Task: estimate the HISS result for LaPtBiO6 (space group P312).
Answer: elastic stiffness constant C13 109.7 GPa, elastic stiffness constant C33 168.3 GPa, elastic stiffness constant C44 65.48 GPa, ν_VRH 0.329, polycrystalline longitudinal sound velocity 5.278 km s⁻¹ and transverse elastic wave velocity in the polycrystal 2.666 km s⁻¹